When FeNiP (P-62m) is calculated with r²SCAN, the Fe 3d PDOS at E_F (states/eV/Fe atom) is 0.80, the Ni 3d PDOS at E_F (states/eV/Ni atom) is 0.39 and the P 3p PDOS at E_F (states/eV/P atom) is 0.17.
When La4IrPtAg2 (P2/m) is calculated with r²SCAN, the E_f is -0.64 eV atom⁻¹.